zinc-blende ZnS in F-43m, (110) surface, 3.8 Å film; LDA (remark: doubtful: it includes the strain energy of another functional's geometry); surface energy: 0.6 J/m2